Simulation summary

Q: What does RPBE + transition-state theory with r2SCAN vibrations give for the Re_{i} defect in orthorhombic intermetallic Al6Re (space group Cmcm, orthorhombic) (remark: the same calculation in r2SCAN missed its lab check on diffusion in compounds; a lower path may exist)?
A: The log10 Dd ∥ c (defect diffusivity in cm²/s, T = 300 °C) is -17.1.